Calculated properties

formula, space group, case, theory, remark, result
Hf6CoPd2, Amm2, "(010) surface, 20.6 Å film", PET-OMat-S (machine-learned potential), -, surface energy per unit area 1.39 J m-2
Ga3In3S2Se4, "P3m1, No. 156", "neutral indium antisite on the gallium site (InGa) (site 1 of 3), 36-atom cell", HISS, -, calculated widest DOS gap near the Fermi level E_F 1.238 eV; calculated energy separation between the highest filled and lowest empty states 1.238 eV
tin monosulfide, "P21/m, No. 11", "tellurium dopant on a sulfur site (TeS), 1 in 16", DFT-r2SCAN, doubtful: it includes the strain energy of another functional's geometry, substitution energy 0.72 eV
TaRu6Ga5, Cmmm, -, PET-MAD-S 1.6 (machine-learned potential), -, min. optical phonon freq. at Γ (imag. as negative) 101.5 cm^-1
H2ILa, "P-3m1, No. 164", "2D sheet, 1 layer", MS-PBEl, -, calculated E_g 2.63 eV
Cd5S8Se2Zn5, "Cm, No. 8", "neutral vacant zinc site (VZn) (site 2 of 5), 40-atom cell", r2SCAN+rVV10, "doubtful: the moment doesn't fit the electron count, so bands are partly filled on this k-mesh", calculated widest DOS gap near the Fermi level E_F 1.515 eV; calculated energy separation between the highest filled and lowest empty states 0.000 eV
Ga2Sn2Bi, P4/mbm, "(100) surface, 8.6 Å film", DFT-PBEsol, -, surface energy per unit area 0.47 J m-2
germanium phosphide, "R-3m, No. 166", "2D sheet, 2 layers", HISS, -, EA 4.43 eV
C2N2NbTa3, "P-6m2, No. 187", "(11-20) surface, 6.0 Å film", r2SCAN+SOC, doubtful: it includes the strain energy of another functional's geometry, surface energy per unit area 2.93 J m-2
Nb3CoRu2Si3, Amm2, -, DFT-r2SCAN, -, average volume per atom 14.2 Å³ per atom
Pd2Sn, "Pnma, No. 62", "bismuth dopant on a tin site (BiSn), 1 in 8", MS-B86bl, -, D(E) averaged from about 0.4 eV below to about 0.4 eV above E_F 0.379 states/eV per atom
Ir3V2Zn, "P4/mmm, No. 123", -, DFT-PBEsol, -, min. optical phonon freq. at Γ (imag. as negative) 75.48 cm^-1